DFT results

Q: What does LC-ωPBE-D3(BJ)/SMD//B3LYP-D4 give for aq. HO2⁻ oxidation of GeH(OH)2-SiH3 (Ge-Si bond, cluster model for SiGe) (3 extra explicit H2O, [etchant] = 1 M, multistep oxidation pathway) (remark: this method missed its lab check; ωB97M-V's barriers for Ge and SiGe are far above those from measured etch rates)?
A: The Gibbs energy barrier at 25 °C (largest rise from the reactants or any minimum reached first, even off the path) is 65.6 kJ/mol.

Q: What does LC-ωPBE-D3(BJ)/SMD//B3LYP-D4 give for peracetic acid oxidation of the Ge–Ge bond of the Ge model cluster Ge(OH)F2–GeH3 in water (3 further explicit waters, etchant at 1 mol/L, a second alternative to the lowest path found, multistep oxidation) (remark: this method missed its lab check; rough, as a constrained structure stands in for a saddle; ωB97M-V's barriers for Ge and SiGe are far above those from measured etch rates)?
A: The Gibbs energy barrier at 25 °C (largest rise from the reactants or any minimum reached first) is 131.4 kJ/mol.

Q: What does ωB97M-V/C-PCM//B3LYP-D4 give for the aqueous oxidation of the Si-H bond of SiH3-H by peracetic acid with HF (one-step oxidation mechanism, with 3 additional explicit waters, etchant as a preformed complex at 1 M) (remark: this method missed its lab check)?
A: The Gibbs energy barrier at 25 °C (largest rise from the reactants or any minimum reached first) is 151.1 kJ/mol and the log10 of the Eyring rate per bond in s⁻¹ (25 °C, 1 mol/L of preassociated etchant) is -13.7.

Q: What does r²SCAN-D4/SMD//B3LYP-D4 give for the aqueous cleavage of the Si-Si bond of SiH(SiH3)2-SiH3 (a cluster model of silicon) by HF (6 further explicit waters, etchant at 1 mol/L, an alternative to the lowest path found, associative path) (remark: this method missed its lab check)?
A: The Gibbs energy barrier at 25 °C (largest rise from the reactants or any minimum reached first) is 123.5 kJ/mol.

Task: estimate the PBE0-D3(BJ)/SMD//B3LYP-D4 result for the aqueous-phase hydrolysis of the Al-P linkage by H3O⁺ in the AlCl2(H2O)-PH2 cluster representing AlP (hydrolysis reaction, 3 additional explicit waters, etchant concentration 1 mol/L) (remark: this method missed its lab check; the metal has fewer neighbors than in many solids, so may react far more easily than its film; the metal may hold too few waters; ωB97M-V's barriers on metals are below measured ones).
Answer: Gibbs energy barrier at 25 °C (largest rise from the reactants or any minimum reached first) 27.1 kJ/mol and log10 of the Eyring rate per bond in s⁻¹ (25 °C, 1 mol/L of etchant) 8.0

Task: estimate the LC-ωPBE-D3(BJ)/SMD//B3LYP-D4 result for Ti–O bond cleavage in Ti(OH)3-OTi(OH)3 (a cluster model of TiO2) by NH3 in aqueous solution (explicit solvation by 3 further H2O, 1 mol dm⁻³ etchant, mechanism in which the metal first coordinates the new ligand) (remark: this method missed its lab check; B3LYP-D4 and ωB97M-V disagree, so the saddle may be misplaced; the metal has fewer neighbors than in many solids, so may react far more easily than its film; the metal may hold too few waters; ωB97M-V's barriers on metals are below measured ones; forms with a further bridge, which can be much lower, were left out).
Answer: Gibbs energy barrier at 25 °C (largest rise from the reactants or any minimum reached first) 48.3 kJ/mol and log10 of the Eyring rate per bond in s⁻¹ (25 °C, 1 mol/L of etchant) 4.3

Task: estimate the ωB97M-V/C-PCM//B3LYP-D4 result for the AlCl2(H2O)-SbH2 + H2O2 reaction in water (Al–Sb bond oxidation, cluster model of AlSb) (3 extra explicit H2O, [etchant] = 1 M, multistep oxidation pathway) (remark: this method missed its lab check; the metal has fewer neighbors than in many solids, so may react far more easily than its film; the metal may hold too few waters; ωB97M-V's barriers on metals are below measured ones).
Answer: Gibbs energy barrier at 25 °C (largest rise from the reactants or any minimum reached first) 34.1 kJ/mol and log10 of the Eyring rate per bond in s⁻¹ (25 °C, 1 mol/L of etchant) 6.8

Q: What does ωB97M-V/C-PCM//B3LYP-D4 give for the aqueous cleavage of the Si-Si bond of Si(SiH3)F2-SiH3 (a cluster model of silicon) by F⁻ (1 further explicit water, etchant at 1 mol/L, associative path) (remark: this method missed its lab check; rough, as its top isn't a saddle; with so few waters the barrier may be far off)?
A: The Gibbs energy barrier at 25 °C (largest rise from the reactants or any minimum reached first) is 61.2 kJ/mol and the log10 of the Eyring rate per bond in s⁻¹ (25 °C, 1 mol/L of etchant) is 2.1.